Calculated properties

We ran r2SCAN on CoNi3Si8 [Pmmm] and found that its near-Fermi-level density of states (DOS, window half-width ≈ 0.4 eV) is 0.162 states/eV per atom. When the (11-20) facet of PdNiIn3 [P3m1] (6.7 Å slab) is calculated with PBEsol, the γ_surf is 1.05 J m⁻². We ran PBE on the (100) surface of Sc3GaN4 [I4/mmm] (9.0 Å film) and found that its average nearest-neighbour interatomic distance is 2.162 Å, its height difference between the highest and lowest nuclei in the film is 6.701 Å and its shortest nearest-neighbor distance is 2.112 Å. We ran PBEsol on In substituting for Li in Na2LiSbO4 [P-6m2] (under -1% of biaxial strain in the (0001) plane (on the ordered crystal's own axes), 1 in 4) and found that its substitution energy E_sub is -0.83 eV. When CsRbLu2Se4 [C2/m] is calculated with PBE, the heat of formation is -1.67 eV per atom. We ran LDA on the (0 0 1) facet of MnAu2 [I4/mmm] (8.7 Å slab) and found that its calculated E_gap is 0.00 eV. We ran PBE on the (0 0 1) facet of Ta3GeSi5 [C2] (13.3 Å slab) and found that its near-Fermi-level density of states (DOS, window half-width ≈ 0.2 eV) is 0.631 states/eV per atom. When the (1 1 0) facet of magnesium telluride (MgTe) [Fm-3m] (4.2 Å slab) is calculated with PBE0@PBE, the electron affinity χ is 2.87 eV. When neutral Al on the Ga site (Al_Ga) in MgGaAlO4 [Imma] (supercell size: 28 atoms) is calculated with PBEsol, the average outward relaxation of the first-neighbor shell around the defect is -0.060 Å and the largest displacement magnitude among host-lattice atoms is 0.069 Å. We ran PBE on the (11-20) facet of MoTiC2 [P-6m2] (5.4 Å slab) (remark: doubtful: the cells may differ in a second way, such as a distortion that only some of them made, so their differences needn't come from the stated change) and found that its near-Fermi-level density of states (DOS, window half-width ≈ 0.2 eV) is 0.498 states/eV per atom. We ran r2SCAN on a neutral H interstitial defect (H_i) in Hf4ZrN5 [C2/m] (30-atom supercell, referenced to the pure elements) and found that its ΔEf is 1.25 eV. When As replacing S (As_S) (next to 3 Ti) in TiSnS4 [P-3m1] (doped with 25% arsenic) is calculated with optB88-vdW, the calculated energy separation between the highest filled and lowest empty states is 0.000 eV. When the (0 0 1) facet of rutile tin(IV) oxide [P42/mnm] (8.1 Å slab) is calculated with revPBE+D3(BJ), the ionisation energy is 6.40 eV. When SnO2 (P42/mnm) is measured, the ionisation energy is 7.9 eV. When NaLiNb2O6 [R3] is calculated with HSEsol, the calculated largest Eg near the Fermi energy is 4.697 eV and the calculated energy separation between the highest filled and lowest empty states is 4.697 eV. We ran r2SCAN on a sheet of magnesium titanium trioxide (MgTiO3) and found that its calculated E_gap is 4.02 eV. When CdBrI [P3m1] is calculated with r²SCAN+rVV10 (remark: doubtful: it includes the strain energy of another functional's geometry), the heat of formation is -1.08 eV per atom.